## Mg2VO3 [P-3m1], double counting: following, kelvin: 600
r2SCAN+DMFT at 600 K results
magnetic ions' share of the states at the poorer edge of the gap by DMFT, taken as 0 if there is no gap or a wide band sets it: 92 %

## delafossite CuFeO2 [R-3m], double counting: following, bands: pbesol, kelvin: 600
PBEsol+DMFT at 600 K results
magnetic ions' share of the states at the poorer edge of the gap by DMFT, taken as 0 if there is no gap or a wide band sets it: 5 %

## CaCu3O4 [Pm-3n], double counting: following, kelvin: 600
r2SCAN+DMFT at 600 K results
magnetic ions' share of the states at the poorer edge of the gap by DMFT, taken as 0 if there is no gap or a wide band sets it: 54 %